Formula & Symmetry & Theory & Density of states effective mass for electrons [m₀] & Effective density of states in the conduction band at 300 K [per cm³] & Energy separation to the next conduction band [eV] & m$_{h}$* [m₀] & Valence-band density-of-states effective mass [m₀] & VB effective density of states at 300 K [per cm³] \\
\hline
C$_{3}$H$_{6}$Cl$_{4}$N$_{3}$O$_{2}$P$_{3}$ & Cmc2$_{1}$ & r2SCAN+rVV10 & 3.4 & 1.6e+20 & 0.09 & 9.8 & 9.6 & 7.4e+20 \\